{"formula": "AsS", "sg": "Fm-3m", "xc": "LDA", "remark": "doubtful", "average DOS within approximately ±0.2 eV of the Fermi level [states/eV per atom]": 0.617, "mean Fermi velocity ⟨v_F⟩ [10⁵ m/s]": 11.83}
{"formula": "Ta2Nb3C5", "sg": "Immm, #71", "xc": "LAK", "remark": "doubtful", "average DOS within approximately ±0.2 eV of the Fermi level [states/eV per atom]": 0.322}
{"formula": "L12 YPt3", "sg": "Pm-3m, #221", "xc": "r2SCAN+rVV10", "average DOS within approximately ±0.2 eV of the Fermi level [states/eV per atom]": 0.638, "mean Fermi velocity ⟨v_F⟩ [10⁵ m/s]": 4.327}
{"formula": "PbSnCTe", "sg": "R3m", "xc": "rev-vdW-DF2", "average DOS within approximately ±0.2 eV of the Fermi level [states/eV per atom]": 0.330}
{"formula": "CaFeO2", "sg": "P4/mmm", "xc": "PBEsol", "average DOS within approximately ±0.2 eV of the Fermi level [states/eV per atom]": 0.456, "mean Fermi velocity ⟨v_F⟩ [10⁵ m/s]": 3.778, "spin polarization P close to the Fermi level [%]": -56.79, "max. atomic spin moment m_s [μB]": 2.546}
{"formula": "CoNiAl2", "sg": "P21, #4", "xc": "revTPSS", "average DOS within approximately ±0.2 eV of the Fermi level [states/eV per atom]": 0.757}
{"formula": "HfSnSe3Te", "sg": "Cm, #8", "xc": "PBE+D3(BJ)", "average DOS within approximately ±0.2 eV of the Fermi level [states/eV per atom]": 0.283}
{"formula": "VAu7", "sg": "Fm-3m", "xc": "PBEsol", "average DOS within approximately ±0.2 eV of the Fermi level [states/eV per atom]": 0.718, "spin polarization P close to the Fermi level [%]": 44.15, "max. atomic spin moment m_s [μB]": 2.514}
{"formula": "PtNiGeSi", "sg": "Pm, #6", "case": "under 7.5 GPa pressure", "xc": "r2SCAN", "average DOS within approximately ±0.2 eV of the Fermi level [states/eV per atom]": 0.232}
{"formula": "Hf5Al2C3", "sg": "R-3m, #166", "case": "(0001) in-plane biaxial strain of -3.6%", "xc": "PBEsol", "remark": "doubtful", "average DOS within approximately ±0.2 eV of the Fermi level [states/eV per atom]": 0.296}
{"formula": "TaNbMo2", "sg": "P2/m, #10", "case": "uniaxial strain ∥ [100]: +1.2%", "xc": "PBEsol", "average DOS within approximately ±0.2 eV of the Fermi level [states/eV per atom]": 0.644, "mean Fermi velocity ⟨v_F⟩ [10⁵ m/s]": 6.216, "energy relative to the unstrained structure [meV/atom]": 0.838, "uniaxial stress (tension positive) [GPa]": 1.622}
{"formula": "bcc Ti", "xc": "r2SCAN+rVV10", "average DOS within approximately ±0.2 eV of the Fermi level [states/eV per atom]": 2.193, "mean Fermi velocity ⟨v_F⟩ [10⁵ m/s]": 3.056}